{"compound": "orthorhombic CuAl2AsSe2", "space_group": "F222, orthorhombic", "method": "DSH", "calculated electronic band gap [eV]": 2.19}
{"compound": "tetragonal lithium barium arsenide Li2BaAs2", "space_group": "I4/mmm, tetragonal", "system": "(100) face, 13.5 Å thick film", "method": "HSE06", "CBM depth below vacuum [eV]": 2.18}